DFT results

We ran ωB97M-V/SMD//B3LYP-D4 on water-solvated Sc(OH)F(H<sub>2</sub>O)-OSc(OH)<sub>2</sub>(H<sub>2</sub>O) (before any attack on the bond shown by the dash, its lowest tautomer has a proton moved) and found that its Sc–O(leaving group) Wiberg bond index is 0.48, its q<sub>IAO</sub>(central Sc) is 1.51 e, its IAO charge on the leaving O is -0.85 e, its highest occupied MO energy is -10.914 eV and its LUMO eigenvalue (state may have diffuse character) is 0.464 eV.

When Mo(CO)6 adsorbed on a full inhibitor layer of 2,2,6,6-tetramethyl-3,5-heptanedione (enol) (bound by Hthd + NH2* → C11H19O2* + NH3; 1.7 per nm²) on a-Si<sub>3</sub>N<sub>4</sub> with an areal density of 4.3 per nm² for NH<sub>2</sub> and 4.3 per nm² for NH (1.16 nm² supercell) is calculated with transition-state theory on HSE06-D3(BJ)//r2SCAN+rVV10 (remark: not checked against measurements; one patch of a glass that a learned potential made; the slab has a lower form; with estimated vibrations), the log10 k<sub>des</sub> (k<sub>des</sub> in s⁻¹) for desorption of the intact molecule at 150 °C is 12.4.

In experiments on ZrO2 (P21/c), the formation enthalpy is -1097.5 kJ/mol (baddeleyite, 298.15 K). We ran RPBE//rev-vdW-DF2 on monoclinic ZrO<sub>2</sub> (remark: not checked against measurements) and found that its E<sub>f</sub> is -3.2 eV/atom.

When an extra Al atom in amorphous HfSiO4 (charge +1, Fermi level at mid-gap, mean over cells' lowest sites) is calculated with DD-PBE0 on r2SCAN geometries (remark: not checked against measurements; a learned potential made the glass), the formation energy with μ_Al set to the energy of an isolated Al atom is -4.23 eV.